crystal	space group	system	functional	remark	result
RhTeBr	-	S on the Br site (SBr) in a sheet, 1 of 12 replaced	r²SCAN+D3(BJ)	-	net spin moment of the cell 1 μB; largest spin moment on one atom 0.286 μB
AgCuCdSiTe4	I-4, no. 82	Bi on the Si site (BiSi), 1 of 5 replaced	r²SCAN+D4	-	net spin moment of the cell 0.962 μB; largest spin moment on one atom 0.087 μB
sulvanite-type Cu3VTe4	-	W on the vanadium site (W(V)), 1 of 4 replaced	r²SCAN+D3(BJ)	-	net spin moment of the cell 1 μB; largest spin moment on one atom 0.623 μB
BaPdNiO4	Imma, no. 74	La on the Ba site (LaBa), 1 of 4 replaced	PBEsol+SOC	doubtful: the moment doesn't fit the electron count, so bands are partly filled on this k-mesh	net spin moment of the cell 8.54 μB; largest spin moment on one atom 1.445 μB; largest orbital moment on one atom, in size 0.136 μB
Cs4RhO4	C2/m, no. 12	P on the O site (PO), 1 of 16 replaced	r2SCAN	-	net spin moment of the cell 9 μB; largest spin moment on one atom 1.464 μB
Ga2Te5	I4/m, no. 87	Cr on the Te site (CrTe) (4-fold site), 1 of 20 replaced	r2SCAN	-	net spin moment of the cell 4.001 μB; largest spin moment on one atom 3.917 μB
CdMnBr4	R-3m, no. 166	neutral H interstitial (H(i)), supercell of 24 atoms	rev-vdW-DF2	-	net spin moment of the cell 19 μB; largest spin moment on one atom 4.416 μB
LaAuBi	P63/mmc, no. 194	neutral missing Au atom (VAu), supercell of 36 atoms	vdW-DF2	doubtful	net spin moment of the cell 0.325 μB; largest spin moment on one atom 0.025 μB
Li5GaS4	P21/m, no. 11	I on the S site (IS) (site 1 of 3), 1 of 16 replaced	PBEsol	-	net spin moment of the cell 1 μB; largest spin moment on one atom 0.232 μB
Ni2GeO4	Fd-3m	Au substituting for Ni, 1 in 8	r2SCAN	doubtful: the moment doesn't fit the electron count, so bands are partly filled on this k-mesh	net spin moment of the cell 14.88 μB; largest spin moment on one atom 1.683 μB
KAlC2O6	R-3, no. 148	N on the O site (NO), doped with 16.7% nitrogen	LDA	-	net spin moment of the cell 1 μB; largest spin moment on one atom 0.866 μB
CuC2NH2Br	-	Te substituting for Br in a sheet, 25% Te	r2SCAN	doubtful	net spin moment of the cell 0.333 μB; largest spin moment on one atom 0.078 μB
chalcopyrite AgInS2	-	Ti on the Ag site (TiAg), 1 of 8 replaced	r2SCAN	doubtful: the moment doesn't fit the electron count, so bands are partly filled on this k-mesh	net spin moment of the cell 1.888 μB; largest spin moment on one atom 1.433 μB
Sr2Cu2SSeF2	P4mm	Mn substituting for Cu, 1 in 8	r2SCAN	-	net spin moment of the cell 4.074 μB; largest spin moment on one atom 3.651 μB
gamma-TeO2	-	vanadium on the Te site, 1 of 8 replaced	r²SCAN+D3(BJ)-ATM	-	net spin moment of the cell 1 μB; largest spin moment on one atom 0.749 μB
Mn2V2O7	P-1, no. 2	neutral vanadium-on-Mn antisite defect, supercell of 66 atoms	r²SCAN+rVV10	-	net spin moment of the cell 58 μB; largest spin moment on one atom 4.234 μB